## amorphous SiO2 slab bearing 4.1 OH per square nanometer of surface, gain peak (mostly the O-H stretch of weakly hydrogen-bonded OH bonded to Si) in the infrared difference spectrum (after less before, reacting groups only, field normal to the surface, 20 cm-1 line width) of the step O-H* + O-Ru(EtCp)* → (O)2Ru* + EtCpH (earlier: Ru(EtCp)(dmpd) binds at O-H and loses dmpd as Hdmpd; dmpd = 2,4-dimethylpentadienyl), cell covering 1.5 square nanometres
r2SCAN+rVV10 results
remark: such values missed their lab check in r2SCAN+rVV10; one small patch, and a learned potential made the glass; the product may have lower forms
band position (harmonic approximation): 3794 cm-1